DFT (PBE) predicts that Fe3Pt2Co3 (#115) (+0.5% biaxial strain in the (001) plane) has a volume of 12.7 Å³/atom. DFT (PBEsol) gives Ba2LaCu2TlO7 (#25) (+1% uniaxial strain along [001], other dimensions held) an energy relative to the unstrained cell of 0.682 meV/atom and a uniaxial stress, positive in tension of 1.774 GPa. PBEsol+D3(BJ) gives wurtzite boron nitride (-3% uniaxial strain along [0001]) a hole mass (harmonic mean over directions) of 0.754 m_e, an energy relative to the unstrained cell of 19.09 meV/atom and a uniaxial stress, positive in tension of -35.11 GPa. DFT (PBEsol) gives Zr3VC4 (#221) a formation energy of -0.68 eV/atom. DFT (PBE) predicts that Pb2MnCuO4 (#123) has a volume of 15.0 Å³/atom. B3LYP gives Mg2CdHg2Te5 (#119) a calculated band gap of 1.64 eV. hybrid DFT (HSE06) gives monoclinic indium monoselenide a calculated band gap of 1.12 eV. When InSe (phase not stated) is measured, the band gap is 1.27 eV (single crystal, n-type, long-wavelength photoresponse cut-off, photocurrent spectrum cut-off). DFT (PBE) predicts that Ru5Pt3 (Pmm2) (-1% uniaxial strain along [100]) has a lattice constant a of 2.727 Å, a lattice constant b of 4.399 Å, a lattice constant c of 9.610 Å, a density of 15.71 g/cm³, a mean distance to the nearest neighbour of 2.692 Å and a shortest distance from Pt to its first shell of neighbours of 2.692 Å. hybrid DFT (HSE06) predicts that aluminum nitride has a calculated band gap of 5.73 eV. In experiments on it, the band gap is 6.1 eV. DFT (r2SCAN) predicts that LiPd2Tl (#139) has a calculated band gap of 0.00 eV. PW91 gives InGaCl2Br2 (#12) a calculated smallest direct gap of 1.936 eV. RPBE gives a sheet of MnBi2Te4 (+2% biaxial strain in its plane) an electron affinity of 4.21 eV. DFT (PBEsol) gives Ti3Sn (#221) (remark: without LO-TO splitting) a highest zone-center phonon of 240 cm-1. DFT (PBEsol) predicts that V3Hf2Ta3C8 (#6) (+3% biaxial strain in the (100) plane, other dimensions held) has a density of states within about 0.4 eV of the Fermi level of 0.492 states/eV per atom, an energy relative to the unstrained cell of 41.37 meV/atom and a mean in-plane stress, positive in tension of 19.09 GPa. DFT (PBEsol) predicts that RuTiV2O8 (Cm) (on the lattice of HfTiV2O8) has a mean distance to the nearest neighbour of 1.837 Å and a mean distance from the Ru site to its 6 nearest neighbours of 2.010 Å. DFT (PBEsol) gives niobium disilicide (#139) (on the lattice of WSi2) a density of states within about 0.2 eV of the Fermi level of 0.321 states/eV per atom and a mean Fermi velocity of 6.751 10⁵ m/s. HSE06@PBE gives SnGe2Si3N8 (#6) (+1.2% biaxial strain in the (001) plane) a calculated band gap of 3.91 eV. DFT (LDA) predicts that indium(I) bromide (#63) (+2% uniaxial strain along [100], other dimensions held) (remark: without LO-TO splitting) has a highest zone-center phonon of 109 cm-1. MACE-MPA-0 (machine-learned potential) gives Ni2MnGa (#139) (+3% uniaxial strain along [100], other dimensions held) an energy relative to the unstrained cell of 7.212 meV/atom and a uniaxial stress, positive in tension of 6.205 GPa. DFT (PBE) predicts that MgZn3O4 (R3m) (-1.5% biaxial strain in the (10-10) plane) has a volume of 12.2 Å³/atom. DFT (PBEsol) predicts that a 2D sheet of HfZrSnS6 (+1.2% biaxial strain in its plane) has an ionization potential of 6.74 eV. DFT (PBEsol) predicts that sillimanite (Al2SiO5) (+2% uniaxial strain along [001]) (remark: doubtful) has a hole mass (harmonic mean over directions) of 2.453 m_e. r²SCAN+rVV10 predicts that tetraindium tritelluride (#166) has a density of 6.663 g/cm³, a mean distance to the nearest neighbour of 3.062 Å, a lattice constant a of 4.324 Å, a lattice constant c of 38.88 Å and a mean distance from the In site to its first shell of neighbours of 3.099 Å. r²SCAN+D3(BJ) predicts that LuYAl2O6 (Imm2) has a calculated band gap of 5.13 eV.